Computed values

Formula; Space group; Functional; Remark; Result
Sc5SbSe5; Cm; r²SCAN; -; "modulus of rigidity 46 GPa; Young's modulus 112 GPa"
MgGa2O4 (001) surface; P4122; r²SCAN; may be polar; surface energy per unit area 2.25 J/m^2